compound & system & theory & r(Zn-As), bond formed, in the product geometry [Å] & r(C-Al), bond formed, in the product geometry [Å] \\
\hline
clean AlAs(110) surface & reaction Zn(CH3)2(g) → ZnCH3* + CH3* (dissociative adsorption; ZnCH3 goes to the As atom and CH3 to the Al atom) at two bonded surface atoms (bare Al and bare As), 1.36 nm² cell & r2SCAN+rVV10 & 2.33 & 1.96 \\